DFT-r2SCAN gives a complex of substitutional nitrogen on the oxygen site and substitutional silicon on the zinc site in wurtzite OZn (#186) (most stable configuration of each charge state) (remark: not checked against measurements) a charge-state +1 relaxation volume, Fermi level pinned to the valence band edge of -2.8 Å³, a relaxation volume (charge state +1, electron reservoir at the CBM) of -1.2 Å³, a biaxial strain coefficient of the formation energy ((001) plane, tensile strain positive) in charge state +1, Fermi energy at the valence-band maximum of 21 meV/%, a minimum ∂E_form/∂ε over orientations, uniaxial tension along [100] with lateral relaxation, charge state +1, Fermi level at Ev of 5 meV/% and a maximum strain derivative of the defect formation energy over orientations, uniaxial tension along [100], charge state +1, Fermi level at the VBM of 6 meV/%. r²SCAN+rVV10 predicts that the reaction CH3* + H* → CH2* + H2(g) (elimination from an adsorbed fragment; the group's H leaves with the other site's H) at two neighbouring atoms of a step's edge (C-CH3 and C-H) on otherwise H-covered 4H-SiC(0001) with bilayer steps (2.62 nm² cell) (remark: the saddle may be that of another motion) has a zero-point correction to the activation barrier of -0.32 eV. PW6B95-D3(BJ)//ωB97X-D3(BJ) predicts that the vapor-phase reaction of the amidinate Rh(Me-amd)(CO)2 with CH4 yielding RhH(Me-amd)(CH3)(CO)2 (Me-amd: N,N'-dimethylacetamidinate) (remark: the same calculation in ωB97M-V missed its lab check on activation energies) has an activation enthalpy at 298 K relative to the separated reactants on the singlet surface of 171.2 kJ mol⁻¹. DFT-r2SCAN gives tetragonal MoSi2(110) ∥ wurtzite AlN(000-1) (N-terminated) coincidence interface with B on an Si site (substituting at the Si site of greatest compression, areal density one solute per 0.71 nm², 4:9 cell matching, rotation angle 0.1°, AlN in-plane strains of -2.8% and -3.1%) (remark: not checked against measurements; an idealized interface, with no sites tried inside the AlN) a segregation energy from substitutional solution in the MoSi2 bulk (negative when the solute is bound) of -0.58 eV. rev-vdW-DF2 predicts that an ordered monolayer of the carboxylic acid C7H5F9O2 (R-COOH → RCOO* + ½ H2, R = 1H,1H,2H,2H-perfluorohexyl) on bare Pt(111) substrate (3 molecules/nm², 1 per cell) has a number of gauche dihedrals in the tail chains of 0 per cell, a ⟨N_bonds⟩ (molecule–surface) of 2 per molecule and a mean molecule–substrate oxygen–platinum bond distance of 2.11 Å. r²SCAN ΔSCF on r²SCAN+rVV10 geometries gives a C atom (in a molecule with no bond to the surface; bonded to H, 2 C and Hf; one of 8 alike) of intact adsorbed Hf(MeCp)2Me(OMe) on am-SiO2 with a surface concentration of 4.1 Si-CH3 moieties per nm² (θ = 0.69 nm⁻²) (remark: not checked against measurements; one small patch, and a learned potential made the glass) a core-level C 1s binding-energy shift (relative to C bonded to H, 2 C and Hf in gaseous Hf(MeCp)2Me(OMe), a mean over 8 such atoms) of -0.82 eV, an initial-state part of the C 1s shift (relative to C bonded to H, 2 C and Hf in gaseous Hf(MeCp)2Me(OMe), a mean over 8 such atoms) of -0.28 eV and a final-state (screening) part of the C 1s shift (relative to C bonded to H, 2 C and Hf in gaseous Hf(MeCp)2Me(OMe), a mean over 8 such atoms) of -0.54 eV. HSE06 ΔSCF on r²SCAN+rVV10 geometries predicts that a Cl atom (in Cl3Ti; bonded to Ti, and to Ga of the surface; one of 2 alike) of the adsorbed product of the step TiCl4 → TiCl3* + Cl* on bare β-Ga2O3(010) (coverage 0.73 per nm²) (remark: its lab check passed, but had no case like this; the surface is metastable, as it has a lower form; the product may have lower forms) has a Cl 2p3/2 binding energy (referenced to the vacuum level of the adsorbate-free surface, calibrated to one measured line) of 205.23 eV. LAK on r²SCAN geometries predicts that an O atom (bonded to 2 Ga and 1 Zn; 2.05 Å from the defect) at an O vacancy (charge +2; the missing O was bonded to 2 Ga and 1 Zn; nearest metals Ga at 1.8 Å, Zn at 2.3 Å, Ga at 2.4 Å, Ga at 3.1 Å and Ga at 3.1 Å) in a-GaZnO (Ga:Zn = 2:1) (remark: such values missed their lab check; a learned potential made the glass) has a ¹⁷O quadrupolar coupling constant C_Q of 5.01 MHz. one-shot HSE06 on r²SCAN+rVV10 orbitals and geometries gives a free-standing (001) film of 6 cation layers cut from polar orthorhombic (Pca21) ZrO2 (polar axis c, 1×2 cell, with 2 × (OH⁻ added on the positive face and H⁺ added on the negative face), doped with 1 Mg for Zr and 1 O vacancy per 53 Å² cell, dopants in the outermost cation layer at the polarization's negative face) (remark: the same calculation in r2SCAN+rVV10 missed its lab check; the doped film is only metastable with the dopants in the middle; includes a rearrangement of a face with the dopants in the middle) a segregation energy relative to the film midplane, with E_seg < 0 meaning segregation is favourable of -0.572 eV per Mg. HSE06//r²SCAN+rVV10 predicts that the removal of one surface atom as SiF3(g) on initially bare Si(100), with buckled dimers (p(2×2)), after adsorbing 13.5 F per nm² (1.18 nm² cell) (remark: not checked against measurements; a rebuilt layer, which a real surface needn't reach; an upper bound) has an E_rem, lowest value among the sites found, any ligands sourced from the surface of 2.71 eV. HSE06 on r²SCAN geometries gives an O atom (bonded to 4 Zn; 3.90 Å from the defect) at interstitial H (charge +1; as a hydroxyl; nearest metals Zn at 2.4 Å, Zn at 2.4 Å, Zn at 2.6 Å, Zn at 2.6 Å and In at 2.7 Å) in a-InZnO (In:Zn = 1:5) (remark: such values missed their lab check; a learned potential made the glass) a ¹⁷O quadrupolar coupling constant C_Q of -1.08 MHz. ωB97M-V//ωB97X-D3(BJ) gives the metathesis reaction NbCl5 + In(CH3)3 → Nb(CH3)Cl4 + In(CH3)2Cl in the gas phase (remark: not checked against measurements) a heat of reaction ΔH at 298 K of -48.7 kJ mol⁻¹, a free enthalpy of reaction ΔrG at 100 °C and 1 bar of -50.7 kJ mol⁻¹, a free enthalpy of reaction ΔrG at 200 °C and 1 bar of -51.3 kJ mol⁻¹, a free enthalpy of reaction ΔrG at 300 °C and 1 bar of -52.0 kJ mol⁻¹ and a free enthalpy of reaction ΔrG at 400 °C and 1 bar of -52.6 kJ mol⁻¹.